The (01-12) surface plane of CuFeO3 in R-3 was studied in r2SCAN+U, where its specific surface energy equals 1.11 J/m2.
TaNbReB4 in Imm2 was studied in Meep, on r2SCAN, where its wire-grid extinction ratio (ER) at λ = 365 nm equals 28.9 dB and its wire-grid transmission for the passed polarisation at 365 nm equals 65 %.
Within DD-r2SCANH with spin-orbit coupling, RuIn3 in P4_2/mnm is found to have a calculated band gap Eg of 0.55 eV.
cubic perovskite LaGaO3 was studied in G₀W₀@r2SCAN (with r2SCAN's spin-orbit coupling added), where its calculated smallest direct gap from G0W0 with spin-orbit coupling equals 5.34 eV and its calculated difference between the direct and fundamental band gaps (G0W0+SOC) equals 0.30 eV.
Within r²SCAN, Ni3RhSi4 in P2_1/m is found to have a mass density of 6.53 g/cm^3, a formation energy with respect to competing phases of 2 meV/atom, a cohesion energy of 5.31 eV atom⁻¹ and a N(EF) of 0.25 per eV per atom.
Bi2Mg4O9 in P-3c1 was studied in Boltzmann equation in r2SCAN, where its ratio of coherence conductivity κc to total lattice thermal conductivity κL at 300 K (BTE with the r2SCAN functional) equals 4.80 %, its lattice thermal conductivity anisotropy ratio κ_max/κ_min at 300 K (BTE, r2SCAN) equals 1.22, its minimum over directions of the lattice thermal conductivity κl at 300 K from r2SCAN Boltzmann transport equals 7.50 W/m-K, its average phonon linewidth-to-frequency ratio at 300 K from the Boltzmann transport equation with r2SCAN equals 1.33 %, its Tr(κL)/3 at 300 K from DFT (r2SCAN) and the Boltzmann transport equation equals 8.05 W/m-K and its average lattice thermal conductivity at 300 K for a grain size of 20 nm (r2SCAN) equals 2.28 W/m-K.
Sb2TeCl in R-3m was studied in HSE, where its calculated smallest direct gap equals 0.15 eV.
BaMg2Ge2 in I4/mmm was studied in r²SCAN, where its mass density equals 4.46 g/cm^3, its formation energy with respect to competing phases equals -13 meV/atom, its cohesion energy equals 3.20 eV atom⁻¹ and its N(EF) equals 0.17 per eV per atom.